{"formula": "second intermediate in the aqueous cleavage of the Si-H bond of SiH(NH2)2-H (a cluster model of hydrogen-rich nitride or polysilazane) by HF2⁻", "case": "3 further explicit waters, etchant at 1 mol/L, associative path; at this point: adduct", "xc": "ωB97M-V/SMD//B3LYP-D4", "Si-H Wiberg bond order (bond to the leaving group)": 0.79, "intrinsic atomic orbital charge on the central Si [e]": 1.32, "intrinsic atomic orbital charge on the leaving H [e]": -0.30}
{"formula": "first transition state in the aqueous cleavage of the Si-H bond of Si(SiH3)3-H (a cluster model of silicon) by F⁻", "case": "4 further explicit waters, etchant at 1 mol/L, associative path; at this point: Si-F forms", "xc": "ωB97M-V/SMD//B3LYP-D4", "Si-H Wiberg bond order (bond to the leaving group)": 0.92, "intrinsic atomic orbital charge on the central Si [e]": 0.24, "intrinsic atomic orbital charge on the leaving H [e]": -0.13, "Si-F Wiberg bond order (forming bond)": 0.18}